Simulation summary

When cubic Nb₂Cd₂O₇ [Fd3̄m] is calculated with DFT-r2SCAN, the D_calc is 6.19 g/cm3, the signed distance to the hull of all other phases (positive above) is 13 meV atom⁻¹ and the cohesive energy (E_coh) is 5.52 eV atom⁻¹. In experiments on it, the density is 6.28 g/cm³ (cubic, 298 K).
When a (011̄2)-oriented rhombohedral Zr₂GeTe surface [R3m] is calculated with DFT-r2SCAN, the specific surface energy is 1.12 J m⁻².
We ran DFT-HSE06 on monoclinic Al₂Si₂O₇ [C2/c] and found that its E_f is -3.02 eV atom⁻¹. As measured, Al2Si2O7 (metakaolinite) has a formation enthalpy of -3341 kJ/mol (298 K).
We ran DFT-r2SCAN on the (121) surface of Rb2BaO2 [Pbcn] and found that its specific surface energy is 0.32 J m⁻².
We ran r²SCAN+rVV10 on triclinic Cd₂CP₂O₆Cl₂·5H₂O [P1̄] and found that its E_f is -1.32 eV atom⁻¹.
We ran DFT-r2SCAN on rhombohedral InAuSe₂ [R3̄m] and found that its calculated Eg^dir is 0.54 eV.
We ran DFT-r2SCAN on tetragonal CuCaSF [P4/nmm] and found that its E_f is -2.29 eV atom⁻¹.
When monoclinic HgCu₂GeTe₂S₂ [C2] is calculated with DFT-HSE06, the calculated VBM–CBM gap is 0.64 eV.